Simulation summary

| formula | system | method | remark | segregation energy from substitutional solution in bulk silver (negative when the solute is bound) [eV] |
|---|---|---|---|---|
| Ga-doped Ag Σ5 (310)[001] symmetric tilt grain boundary (fcc) | solute replacing Ag at 2.4 Å from the GB plane, coverage of 1 atom per 1.07 nm² | r2SCAN | this method missed its lab check | -0.07 |